amorphous indium gallium zinc oxide with an atomic ratio of In:Ga:Zn = 1:3:6, Zn atom (neighbours O at 1.90, 1.96, 2.03 and 2.06 Å; nearest metal Ga at 2.75 Å; 2.36 Å from the defect) at interstitial H (charge +1; as a hydroxyl; nearest metals Zn at 2.4 Å, Zn at 2.4 Å, Zn at 2.6 Å, Ga at 2.8 Å and Zn at 2.8 Å); HSE06 ΔSCF on r2SCAN geometries (remark: not checked against measurements; a learned potential made the glass; includes a lasting rearrangement of the glass; without the cell's charged background, about 0.2 eV higher per unit of positive charge); core-level Zn 2p binding-energy shift (relative to its element's mean in the defect-free film) 0.30 eV
amorphous indium-zinc oxide (1:2 In:Zn), Zn atom (neighbours O at 1.92, 2.01, 2.14 and 2.25 Å; H at 1.69 Å; nearest metal Zn at 2.80 Å; 1.69 Å from the defect) at an O vacancy holding one H (charge +1; as H on metal; the missing O was bonded to 1 In and 3 Zn; nearest metals Zn at 1.7 Å, Zn at 2.0 Å, Zn at 2.3 Å, In at 2.8 Å and In at 3.1 Å); r2SCAN ΔSCF (remark: not checked against measurements; a learned potential made the glass; includes a lasting rearrangement of the glass; without the cell's charged background, about 0.2 eV higher per unit of positive charge); core-level Zn 2p binding-energy shift (relative to its element's mean in the defect-free film) 0.12 eV
amorphous gallium-zinc oxide (2:1 Ga:Zn), Zn atom (neighbours O at 1.85, 1.93, 2.05 and 2.09 Å; nearest metal Ga at 2.68 Å), defect-free, quenched sample 8; HSE06 ΔSCF on r2SCAN geometries (remark: not checked against measurements; a learned potential made the glass); core-level Zn 2p binding-energy shift (relative to its element's mean in the defect-free film) -0.19 eV
amorphous In-Ga-Zn oxide (In:Ga:Zn = 1:1:2), Zn atom (with a share of the trapped electrons; neighbours O at 1.96, 1.96 and 2.19 Å; nearest metal Ga at 2.51 Å; 1.58 Å from the defect) at an O vacancy holding one H (charge -1; as H on metal; the missing O was bonded to 1 Ga and 2 Zn; nearest metals Zn at 1.6 Å, Ga at 1.7 Å, Zn at 2.1 Å, Zn at 3.2 Å and Ga at 3.3 Å); HSE06 ΔSCF on r2SCAN geometries (remark: not checked against measurements; a learned potential made the glass; it may ionize in a larger cell; metals trap two of the electrons, and in HSE06 such forms are almost never as stable as charge +1; without the cell's charged background, about 0.2 eV higher per unit of positive charge); core-level Zn 2p binding-energy shift (relative to its element's mean in the defect-free film) -0.49 eV
amorphous In-Ga-Zn oxide (In:Ga:Zn = 2:1:3), Zn atom (neighbours O at 1.98, 2.00, 2.17 and 2.18 Å; H at 1.67 Å; nearest metal Zn at 2.64 Å; 1.67 Å from the defect) at an O vacancy with one H 2.6 Å away (charge -1; as H on metal; the missing O was bonded to 3 In and 1 Zn; the metals nearest to the vacant site are In at 1.8 Å, Zn at 2.3 Å, In at 2.3 Å, In at 2.6 Å and Zn at 2.8 Å); LAK ΔSCF on r2SCAN geometries (remark: not checked against measurements; a learned potential made the glass; it may ionize in a larger cell; metals trap two of the electrons, and in HSE06 such forms are almost never as stable as charge +1; without the cell's charged background, about 0.2 eV higher per unit of positive charge); core-level Zn 2p binding-energy shift (relative to its element's mean in the defect-free film) -0.13 eV
amorphous indium gallium zinc oxide with an atomic ratio of In:Ga:Zn = 1:1:4, Zn atom (neighbours O at 1.89, 1.90 and 1.91 Å; nearest metal Ga at 3.16 Å; 2.19 Å from the defect) at an O vacancy (charge +2; the missing O was bonded to 2 In and 2 Zn; nearest metals Zn at 2.2 Å, Zn at 2.2 Å, Ga at 2.7 Å, In at 2.8 Å and In at 2.9 Å); HSE06 ΔSCF on r2SCAN geometries (remark: not checked against measurements; a learned potential made the glass; without the cell's charged background, about 0.2 eV higher per unit of positive charge); core-level Zn 2p binding-energy shift (relative to its element's mean in the defect-free film) 0.74 eV
amorphous indium gallium zinc oxide with an atomic ratio of In:Ga:Zn = 2:1:2, Zn atom (neighbours O at 1.85, 1.94, 2.02 and 2.04 Å; nearest metal Zn at 2.84 Å; 2.36 Å from the defect) at an O vacancy (charge +2; the missing O was bonded to 1 In, 1 Ga and 2 Zn; nearest metals Ga at 2.1 Å, Zn at 2.4 Å, In at 2.6 Å, Zn at 2.8 Å and In at 3.1 Å); r2SCAN ΔSCF (remark: not checked against measurements; a learned potential made the glass; includes a lasting rearrangement of the glass; without the cell's charged background, about 0.2 eV higher per unit of positive charge); core-level Zn 2p binding-energy shift (relative to its element's mean in the defect-free film) 0.26 eV
amorphous indium gallium zinc oxide with an atomic ratio of In:Ga:Zn = 1:2:1, Zn atom (neighbours O at 1.85, 1.88, 2.13 and 2.25 Å; nearest metal Ga at 3.03 Å; 2.21 Å from the defect) at an O vacancy (charge +2; the missing O was bonded to 2 Ga and 2 Zn; nearest metals Ga at 2.1 Å, Zn at 2.2 Å, Zn at 2.5 Å, Ga at 2.6 Å and Ga at 3.4 Å); HSE06 ΔSCF on r2SCAN geometries (remark: not checked against measurements; a learned potential made the glass; without the cell's charged background, about 0.2 eV higher per unit of positive charge); core-level Zn 2p binding-energy shift (relative to its element's mean in the defect-free film) 0.66 eV
amorphous indium-zinc oxide (2:1 In:Zn), Zn atom (neighbours O at 2.00, 2.01, 2.13 and 2.32 Å; H at 1.74 Å; nearest metal In at 3.11 Å; 1.74 Å from the defect) at an O vacancy with one H 3.3 Å away (charge -1; as H on metal; the missing O was bonded to 3 In and 1 Zn; the metals nearest to the vacant site are In at 1.8 Å, In at 1.9 Å, In at 2.0 Å, In at 3.4 Å and In at 3.5 Å); HSE06 ΔSCF on r2SCAN geometries (remark: not checked against measurements; a learned potential made the glass; metals trap two of the electrons, and in HSE06 such forms are almost never as stable as charge +1; without the cell's charged background, about 0.2 eV higher per unit of positive charge); core-level Zn 2p binding-energy shift (relative to its element's mean in the defect-free film) 0.24 eV
amorphous Ga-Zn oxide (Ga:Zn = 1:2), Zn atom (neighbours O at 1.95, 2.00, 2.05, 2.13 and 2.26 Å; nearest metal Zn at 2.95 Å), defect-free, quenched sample 4; LAK ΔSCF on r2SCAN geometries (remark: not checked against measurements; a learned potential made the glass); core-level Zn 2p binding-energy shift (relative to its element's mean in the defect-free film) -0.12 eV
amorphous gallium-zinc oxide (1:1 Ga:Zn), Zn atom (neighbours O at 1.92, 2.00 and 2.06 Å; H at 1.59 Å; nearest metal Ga at 2.83 Å; 1.59 Å from the defect) at an O vacancy holding two H (charge 0; as two H on metals; the missing O was bonded to 2 Ga and 1 Zn; nearest metals Ga at 1.8 Å, Ga at 1.9 Å, Zn at 2.4 Å, Zn at 2.6 Å and Ga at 3.4 Å); HSE06 ΔSCF on r2SCAN geometries (remark: not checked against measurements; a learned potential made the glass; includes a lasting rearrangement of the glass); core-level Zn 2p binding-energy shift (relative to its element's mean in the defect-free film) 0.46 eV
amorphous indium gallium zinc oxide with an atomic ratio of In:Ga:Zn = 1:3:2, nearest metal to an H on metal at an O vacancy holding two H (charge 0); r2SCAN ΔSCF (remark: not checked against measurements; a learned potential made the glass); core-level Zn 2p binding-energy shift (relative to its element's mean in the defect-free film, mean over 4 sites where that is Zn) 0.27 eV; core-level Zn 2p binding-energy shift (relative to its element's mean in the defect-free film, lowest of 4 sites where that is Zn) -0.03 eV; core-level Zn 2p binding-energy shift (relative to its element's mean in the defect-free film, highest of 4 sites where that is Zn) 0.68 eV; scatter (1σ) of the core-level Zn 2p binding-energy shift (over 4 sites where that is Zn) 0.30 eV
amorphous indium-zinc oxide (1:3 In:Zn), Zn atom (neighbours O at 2.04, 2.07, 2.09, 2.12 and 2.12 Å; nearest metal Zn at 2.99 Å), defect-free, quenched sample 7; LAK ΔSCF on r2SCAN geometries (remark: not checked against measurements; a learned potential made the glass); core-level Zn 2p binding-energy shift (relative to its element's mean in the defect-free film) -0.02 eV
amorphous indium-zinc oxide (1:5 In:Zn), Zn atom (neighbours O at 1.98, 1.98 and 2.05 Å; H at 1.74 Å; nearest metal Zn at 2.89 Å; 1.74 Å from the defect) at an O vacancy holding one H (charge -1; as H on metal; the missing O was bonded to 1 In and 3 Zn; nearest metals Zn at 1.9 Å, Zn at 2.0 Å, Zn at 2.1 Å, In at 2.6 Å and Zn at 3.1 Å); HSE06 ΔSCF on r2SCAN geometries (remark: not checked against measurements; a learned potential made the glass; metals trap two of the electrons, and in HSE06 such forms are almost never as stable as charge +1; without the cell's charged background, about 0.2 eV higher per unit of positive charge); core-level Zn 2p binding-energy shift (relative to its element's mean in the defect-free film) 0.37 eV